- monoclinic La2O9Ti3 (P2/m), (001) surface plane: r2SCAN surface energy 1.19 J/m2
- BeS (R3m), (10-14) surface: r2SCAN surface energy 0.73 J/m2
- InSiAsO6 (P-31c), (2-1-12) surface: r2SCAN surface energy 1.52 J/m2
- triclinic AlInLa4O20Ta4Ti (P-1), (001) surface plane: r2SCAN surface energy 0.05 J/m2
- Ti3Mo2Tc2 (Cmcm), (010) surface: r2SCAN surface energy 2.63 J/m2
- tetragonal Eu3GaO (P4/mbm), (100) surface plane: r2SCAN surface energy 0.65 J/m2
- LaMn2Ni3 (Cmmm), (010) surface: r2SCAN surface energy 1.53 J/m2
- α-indium monochloride, (211) surface plane: r²SCAN+rVV10 surface energy 0.26 J/m2
- monoclinic CdCuGaS3 (Cm), (51-2) surface plane: r2SCAN surface energy 0.50 J/m2
- trigonal Al2InO6Sc (P-3m1), (10-10) surface plane: r2SCAN surface energy 1.52 J/m2
- KNaNi2Rh2AlSi3 (P4/nmm), (001) surface, no spin: r²SCAN+rVV10 surface energy 0.15 J/m2
- tetragonal Co2FeHf (P4/mmm), (101) surface plane: r2SCAN surface energy 2.46 J/m2